DFT results

When a neutral Si interstitial in Zn2Si3O8 (C2/m) (39-atom cell, from the pure elements) is calculated with DFT (LDA) (remark: doubtful: it includes the strain energy of another functional's geometry), the defect formation energy is 1.89 eV.

We ran DFT (LDA) on Li8SrCaBi4 (P2/m) and found that its energy of formation is -0.73 eV per atom.

We ran r²SCAN+rVV10 on a neutral Pd antisite on the Mg site (PdMg) in Au5Pd5Mg2 (C2/m) (36-atom supercell, referenced to the pure elements) and found that its defect formation energy is 1.61 eV.

When Ru incorporated on the Cu sublattice (RuCu) in stannite ZnCu2GeSe4 (1 out of 8) is calculated with PBEsol+DMFT, the largest lasting moment of a d shell in the paramagnet is 2.229 μB and the largest instantaneous moment of a d shell is 2.440 μB.

When NbTaSr2O7 (Amm2) is calculated with SevenNet-l3i5 (machine-learned potential), the energy of formation is -2.96 eV per atom.

When La2AgIn3 (P3m1) is calculated with BEEF-vdW, the density of states within about 0.4 eV of the Fermi level is 0.480 states/eV per atom.

When a sheet of NbCo2Te3 (P21/m) (2 layers) is calculated with DFT (LDA), the work function is 4.58 eV.

We ran hybrid DFT (HSE06) on a (110) film of YSi2 (about 8 Å thick, with Sc for the outermost Y) and found that its calculated band gap is 0.00 eV.

When the (100) surface of LaRh2P2 (I4/mmm) (6.2 Å film) is calculated with DFT (r2SCAN), the work function is 4.07 eV.

When an AuPt2Fe(110) slab (P4/mmm) (7.8 Å thin film) is calculated with DFT (PBEsol), the density of states within about 0.2 eV of the Fermi level is 0.844 states/eV per atom, the spin polarisation near the Fermi level is -34.39 % and the largest spin moment on one atom is 3.120 μB.

When ReSi5N8 (P1) (dopant pair: middle) is calculated with DFT (PBEsol) (remark: doubtful: the reference from which the result counts may be unsound), the interaction energy of the pair (negative for attraction) is -1.136 eV.

We ran r²SCAN+D3(BJ) on I incorporated on the S sublattice (IS) in Ag4TeO4S (P2_13) (1 out of 4) and found that its calculated widest gap near the Fermi level is 0.682 eV and its calculated gap between filled and empty levels is 0.109 eV.

We ran hybrid DFT (HSE06) on the (100) surface of AgCu9 (C2/m) (16.2 Å film) and found that its density of states within about 0.2 eV of the Fermi level is 0.197 states/eV per atom.

When a thin film exposing the (110) face of Pd2TiZr (film thickness ~13 Å, plane indexed on the ordered lattice, Ni replacing the outermost Pd atoms) is calculated with vdW-DF-cx, the density of states within about 0.2 eV of the Fermi level is 0.988 states/eV per atom.

When a ZnTi2Ge3(010) slab (Amm2) (5.5 Å thin film) is calculated with hybrid DFT (HSE06) (remark: doubtful: the cells may differ in a second way, such as a distortion that only some of them made, so their differences needn't come from the stated change), the work function is 4.49 eV.

We ran r²SCAN+D3(BJ) on Sn substituting for Nb in Mg2ScNbO6 (R3) (1 in 4) and found that its calculated widest gap near the Fermi level is 4.273 eV and its calculated gap between filled and empty levels is 0.000 eV.